Computed values

an O vacancy with added 2 F near the interface of monoclinic HfO2(001) on amorphous SiO2, 2.0 Å into the amorphous SiO2 from interface 1 | hybrid DFT (HSE06) (remark: one site in one model; a nearby site is lower; a lower state of another sort isn't counted; not checked against measurements) | energy released on binding 2 free F atoms at constant charge 0 11.78 eV | binding energy (positive if bound) relative to 2 free F atoms (Fermi level at the CBM of monoclinic HfO2) 11.78 eV
an O vacancy with added 2 F near the interface of SiO2 on the polar faces of 4H-SiC, 0.7 Å into the amorphous SiO2 from interface 2, the C face, (000-1), of 4H-SiC against SiO2 | HISS (remark: one site in one model; the defect moves or rebonds away from this site; its depth differs with its charge; not checked against measurements) | energy released on binding 2 free F atoms at constant charge -2 10.78 eV
Se vacancy with added 2 F near the interface of amorphous Al2O3 on monolayer WSe2, d = 1.6 Å from interface 1 into ML WSe₂ | HISS (remark: one site in one model; includes a wider rearrangement of the stack; the passivant doesn't stay bonded at the defect; not checked against measurements) | energy released on binding 2 free F atoms at constant charge -2 9.46 eV
a regular As-As bond with added 2 F near the interface of Al2O3 on As-terminated GaAs(001), 1.0 Å into the GaAs from interface 1, the upper As-terminated (001) face of GaAs against Al2O3 | DFT (r2SCAN) (remark: one site in one model; not checked against measurements) | energy released on binding 2 free F atoms at constant charge 0 8.97 eV
O vacancy with added 2 F near the interface of HfO2/SiO2 on Si(001), 0.1 Å deep in a-SiO₂ from interface 1 (top (001) surface of Si) | hybrid DFT (HSE06) (remark: one site in one model; not checked against measurements) | energy released on binding 2 free F atoms at constant charge 0 9.30 eV | Eb(2 F), free-atom reference, positive if bound, EF at EV(Si) 9.30 eV | binding energy relative to 2 free F atoms (positive if bound), Fermi level at mid-gap of Si 9.30 eV | binding energy relative to 2 free F atoms (positive if bound), Fermi level at the CBM of Si 9.30 eV